- Ir2Zr2SbAs (P-4m2, No. 115), compare: mixture: LDA against the same mixture relaxed again energy in LDA above the mixture of its competing phases 20 meV per atom
- Zr2HfSe4 (Pnnm, No. 58), compare: mixture: LDA against the same mixture relaxed again energy in LDA above the mixture of its competing phases 37 meV per atom
- MoB2O6 (P1, No. 1), compare: mixture: LDA against the same mixture relaxed again energy in LDA above the mixture of its competing phases 59 meV per atom
- ZnCr2Sc (P4/nmm, No. 129), compare: mixture: LDA against the same mixture relaxed again energy in LDA above the mixture of its competing phases 152 meV per atom
- ThNiBa2O6 (Fm-3m, No. 225), compare: mixture: LDA against the same mixture energy in LDA above the mixture of its competing phases 43 meV per atom